Within MS0, In-site W in φ-AgIn2 in I4/mcm, No. 140 (1-in-16 replacement) (remark: doubtful: it includes the strain energy of another functional's geometry) is found to have a substitutional energy of 3.55 eV.
A neutral Sb-on-P antisite in hexagonal Sc4C2SbP in P-6m2, No. 187 (32 atoms per supercell) was studied in mTASK, where its density of states within about 0.4 eV of the Fermi energy equals 0.185 states/eV per atom.
rhombohedral Hf2ZrNbN3 in R3m, No. 160 was studied in r2SCAN+rVV10+SOC, where its density of states within about 0.2 eV of the Fermi energy equals 0.425 states/eV per atom.
A sheet of ZnB2C8N8 in P-3m1 (1 layer) was studied in rev-vdW-DF2, where its CBM depth below vacuum equals 4.70 eV.
monoclinic La6Ga2BC in Cm, No. 8 was studied in SevenNet-0 (machine-learned potential), where its V/N equals 28.2 A^3/atom.
Within r2SCAN+rVV10, Sn-site Au in ilmenite-type CaSnO3 (25% Au doping) is found to have a M_tot per cell of 1 μB and a maximum site-projected spin moment of 0.355 μB.
Ga-site Cd in orthorhombic Zn2GaNO2 in Cmc21, No. 36 (1-in-6 replacement) was studied in evGW0@r2SCAN (remark: doubtful), where its computed largest energy gap near the Fermi level equals 0.831 eV and its computed HOMO-LUMO energy gap ΔEHL equals 0.831 eV.
Within PBEsol, trigonal La2AgIn3 in P3m1, No. 156 is found to have a formation energy from the elements of -0.53 eV per atom.
A neutral La vacancy in hexagonal La3Y2Sn3 in P63/mcm, No. 193 (32 atoms per supercell) was studied in PBEsol, where its density of states within about 0.4 eV of the Fermi energy equals 1.022 states/eV per atom.
orthorhombic AgHS (110) in Ama2, No. 40 (10.8 Å thick film) was studied in HSE06, where its E_surf equals 0.10 J m-2.
Within PET-MAD-S 1.6 (machine-learned potential), tetragonal Ta3RhPt2 in P4/mmm, No. 123 is found to have a second-order elastic constant C44 of 99.83 GPa, a ν_VRH of 0.322, a longitudinal acoustic velocity (polycrystalline average) of 4.446 km/s, a transverse sound velocity vt of the polycrystalline aggregate of 2.277 km/s and a Debye temperature ΘD from the average sound velocity of 301.5 K.
Within r2SCAN, a two-dimensional crystal of monoclinic Hf2Zr2SnS10 in C2/m, No. 12 (1-layer-thick film) is found to have a CBM effective mass of 0.46 m0.
Within HISS, orthorhombic GdYSc2O6 in Pmn21, No. 31 is found to have a ν_VRH of 0.282, a longitudinal acoustic velocity (polycrystalline average) of 7.309 km/s, a transverse sound velocity vt of the polycrystalline aggregate of 4.027 km/s and a Debye temperature ΘD from the average sound velocity of 579.3 K.
monoclinic RbAuSeS2 (010) in C2/c, No. 15 (12.4 Å thick film) was studied in PBEsol, where its CBM depth below vacuum equals 2.82 eV.
Within mBEEF, monoclinic ordered HfTe0.75Se0.25 in C2, No. 5 is found to have a formation energy from the elements of -0.77 eV per atom.
tetragonal TaN (110) in I41md, No. 109 (17.4 Å thick film) was studied in HISS+SOC, where its CBM depth below vacuum equals 2.31 eV.
Within DD-PBE0, monoclinic CsGaSe2 in C2, No. 5 is found to have a computed largest energy gap near the Fermi level of 4.275 eV and a computed HOMO-LUMO energy gap ΔEHL of 4.275 eV.
Within PBEsol, the (11-20) surface of KBiS2 in P-3m1 (8.1 Å film) is found to have an E_surf of 0.38 J m-2.
A slab cut parallel to the (110) plane of Hf3MoRu2 (about 11 Å thick, with iridium in place of the outermost ruthenium) was studied in HSE06, where its computed energy band gap equals 0.00 eV.
Within r2SCAN, FeCo4Pd6Cu in Pmm2 is found to have a net magnetization of 1.12 μB/atom.
Within r2SCAN, a neutral O vacancy (site 4 of 5) in KNdW2O8 in C2/m (24-atom cell) (remark: doubtful: the cell isn't fully relaxed) is found to have a M_tot per cell of 8 μB and a maximum site-projected spin moment of 2.868 μB.
trigonal Cs2CeCl6 (0001) in P-3m1, No. 164 (18.0 Å thick film) was studied in N12-SX, where its computed energy band gap equals 3.99 eV.
Within optB86b-vdW, P-site Si (site 3 of 3) in monoclinic ordered Ga0.6Al0.4P in C2, No. 5 (1-in-15 replacement) (remark: doubtful: it includes the strain energy of another functional's geometry) is found to have a substitutional energy of 2.10 eV.
The (100) surface of SrNi2Si in Pmmn (7.9 Å film) was studied in r2SCAN+rVV10, where its E_surf equals 1.55 J m-2.